{"formula": "tetragonal In2 Se4 Zn1", "sg": "P-42m, No. 111", "xc": "LDA", "average electron effective mass [mₑ]": 0.11}
{"formula": "orthorhombic ordered Cs0.5Rb0.5KZnO2", "sg": "Amm2, No. 38", "xc": "AM05", "average electron effective mass [mₑ]": 0.57}
{"formula": "NaLi3Sr2S4", "sg": "Cm", "xc": "r2SCAN", "remark": "doubtful", "average electron effective mass [mₑ]": 0.67}
{"formula": "cubic ordered CsCd0.5Zn0.5F3", "sg": "Fm-3m, No. 225", "xc": "GAM", "average electron effective mass [mₑ]": 0.43}